DFT results

Compound, System, Method, Remark, Result
Nd/Al co-doped BaTiO₃ perovskite (6 Nd replacing Ba and 6 Al replacing Ti per 8 f.u.), "one quasi-random cell, stress-free, space group Ama2, pseudocubic axes a ≤ b ≤ c", DFT-PBEsol, not checked against measurements; its symmetry isn't settled; one mode may be slightly unstable; includes local shifts around the defects, mean polar displacement Δ_Ti along a 0.000 Å; mean Ti polar displacement ⟨ub⟩ 0.019 Å; average polar shift of Ti in the c direction 0.019 Å; ionic polarization calculated from formal charges 1.2 μC/cm2
Na/Ta co-doped BaTiO₃ perovskite (2 Na replacing Ba and 2 Ta replacing Ti per 8 f.u.), "one quasi-random cell, stress-free, space group Cm, pseudocubic axes a ≤ b ≤ c", r2SCAN+rVV10, not checked against measurements; includes local shifts around the defects, mean polar displacement Δ_Ti along a 0.083 Å; mean Ti polar displacement ⟨ub⟩ 0.083 Å; average polar shift of Ti in the c direction 0.146 Å